Computed values

orthorhombic (Pca2_1) Hf0.5Zr0.5O2(001) ferroelectric capacitor with Ta-terminated TaN(111) electrodes at zero bias, 8 cation planes thick, ordered alloy, rock-salt TaN strained to fit the film, abrupt single-domain model, polarization counted from cubic fluorite, with 1/2 N added for each outermost cation at its top interface, polarized away from the top interface, at the interface that the polarization points toward by r²SCAN+rVV10 (remark: not checked against measurements; an electrode reconstructed) => areal density of contacts from the film's O to the electrode's Ta 10.1 per nm², shortest length of contacts from the film's O to the electrode's Ta 2.00 Å, mean length of contacts from the film's O to the electrode's Ta 2.13 Å, areal density of contacts from the film's Zr to the electrode's Ta 15.1 per nm², shortest length of contacts from the film's Zr to the electrode's Ta 2.90 Å, mean length of contacts from the film's Zr to the electrode's Ta 3.31 Å
diamond cubic Si, complex of a sulfur substitutional and the nickel interstitial (S_Si–Ni_i), ground-state configuration in each charge state by r2SCAN => relaxation volume (charge 0) 3.2 Å³, slope of the formation energy with tensile biaxial strain in the (001) plane (charge 0, minimum over orientations) -132 meV/%, slope of the formation energy with tensile biaxial strain in the (001) plane (charge 0, maximum over orientations) 30 meV/%, slope of the formation energy with tensile strain under uniaxial stress along [110] (charge 0, minimum over orientations) -161 meV/%, slope of the formation energy with tensile strain under uniaxial stress along [110] (charge 0, maximum over orientations) 37 meV/%
HCHO* → CH2* + O* on Rh(111) already carrying 3.0 × 10¹⁴ CH2CHCH2/cm², periodic surface cell of 1.01 square nanometres by RPBE//rev-vdW-DF2 (remark: any barrier to entering the layer is left out) => energy of the transition state relative to the gas-phase reactant 1.13 eV
a-In-Zn-O (cation ratio In:Zn = 1:2), Zn atom (bonded to 4 O; to 3 O without the defect; 3.96 Å from the defect) at an O vacancy (charge 0; the missing O was bonded to 1 In and 3 Zn; nearest metals Zn at 1.7 Å, In at 2.4 Å, Zn at 2.4 Å, Zn at 2.7 Å and Zn at 3.0 Å) by r2SCAN (remark: such values missed their lab check; a learned potential made the glass) => quadrupole coupling C_Q of ⁶⁷Zn 19.3 MHz, field-gradient asymmetry η 0.57
a-In-Ga-O (cation ratio In:Ga = 1:2), Ga atom (bonded to 4 O; 3.38 Å from the defect) at an O vacancy holding one H (charge +1; as H on metal; the missing O was bonded to 1 In and 3 Ga; nearest metals Ga at 1.9 Å, Ga at 1.9 Å, Ga at 2.2 Å, In at 2.3 Å and Ga at 3.4 Å) by r2SCAN (remark: not checked against measurements; a learned potential made the glass; without the cell's charged background, about 0.2 eV higher per unit of positive charge; with the core hole its sign may differ) => initial-state Ga 1s binding-energy shift (relative to its element's mean in the defect-free film) 0.70 eV, initial-state Ga 1s binding-energy shift (relative to the same atom without the defect) 0.41 eV
amorphous InGaZnO_x (In/Ga/Zn molar ratio 10/1/1), In atom (bonded to 6 O; 3.88 Å from the defect) at an O vacancy (charge 0; the missing O was bonded to 4 In; nearest metals In at 1.7 Å, In at 2.0 Å, In at 2.5 Å, In at 2.9 Å and Zn at 3.7 Å) by r2SCAN (remark: not checked against measurements; a learned potential made the glass; with the core hole its sign may differ) => initial-state In 1s binding-energy shift (relative to its element's mean in the defect-free film) -0.39 eV, initial-state In 1s binding-energy shift (relative to the same atom without the defect) -0.02 eV
amorphous In-Ga-Zn oxide (In:Ga:Zn = 3:1:1), In atom (with a share of the trapped electrons; neighbours O at 2.11, 2.17, 2.40 and 2.42 Å; nearest metal Zn at 2.57 Å; 2.39 Å from the defect) at an O vacancy holding one H (charge -1; as H on metal; the missing O was bonded to 2 In and 2 Zn; nearest metals Zn at 1.7 Å, Zn at 1.9 Å, In at 2.4 Å, Zn at 2.5 Å and Ga at 3.2 Å) by r2SCAN (remark: not checked against measurements; a learned potential made the glass; it may ionize in a larger cell; metals trap two of the electrons, and in HSE06 such forms are almost never as stable as charge +1; includes a lasting rearrangement of the glass; without the cell's charged background, about 0.2 eV higher per unit of positive charge; with the core hole its sign may differ) => initial-state In 1s binding-energy shift (relative to its element's mean in the defect-free film) 0.13 eV, initial-state In 1s binding-energy shift (relative to the same atom without the defect) -0.25 eV
first transition state of Al-As bond breaking in the wet etching of AlAs by aqueous OH⁻ (cluster model AlCl2(H2O)-AsH2), 3 further explicit waters, etchant at 1 mol/L, hydrolysis; at this point: Al-As breaks by B3LYP-D4/C-PCM => Al-As distance (bond to the leaving group) 3.364 Å, magnitude of the imaginary frequency 122 cm-1
F-decorated N dangling bond with two Si neighbours near the interface of Si3N4 on the polar surfaces of GaN, Si3N4/GaN interface #2 (N-polar, (000-1)), 1.8 Å on the amorphous Si3N4 side by r2SCAN (remark: one site in one model; one charge is only metastable; the glass itself may hold the carrier; a lower structure may be missing; the passivant doesn't stay bonded at the defect; the defect moves or rebonds away from this site; the carrier is trapped on other atoms nearby; the same calculation in HSE06 missed its lab check) => transition level above valence band of GaN (+1/-1) 0.13 eV
hydroxylated bixbyite Y2O3(111), with 3.1 bridging OH per nm², reaction O-H* + Ti(NMe2)4 → O-Ti(NMe2)3* + HNMe2 (first ligand exchange), 1.94 nm² cell by r²SCAN+rVV10 => zero-point correction to the transition-state energy (relative to the separated reactants) -0.08 eV, zero-point correction to the reaction energy (from the separated reactants to the separated products) 0.03 eV
reaction MoCp2Cl2* → Mo(cyclo[CCHCHCHCH])CpCl2* + H* on Mo(110) precovered with 11.4 O per nm², periodic surface cell of 1.75 square nanometres by harmonic transition-state theory on optB88-vdW//rev-vdW-DF2 (remark: the same calculation in rev-vdW-DF2 missed its lab check on clean surfaces' barriers; the layer has a lower arrangement that the search missed; the layer rearranges into a higher form than its reference, and a lower one may exist; any barrier to entering the layer is left out; may be too fast, as any rise to the separated fragments isn't counted) => log10 of the reaction probability per collision from the gas (300 °C, if the layer doesn't block it) 0.0
bond scission of adsorbed OCHCC(O)O that gives CHCC(O)O* and O* on iridium (100) by harmonic transition-state theory on rev-vdW-DF2 (remark: this method missed its lab check on barriers; the barrier may be too low, as DFT didn't follow the whole path) => log10 of the forward rate constant in s⁻¹ (200 °C) 2.2, log10 of the forward rate constant in s⁻¹ (300 °C) 4.1, log10 of the forward rate constant in s⁻¹ (400 °C) 5.5, log10 of the backward rate constant in s⁻¹ (300 °C, per site at unit coverages) 5.5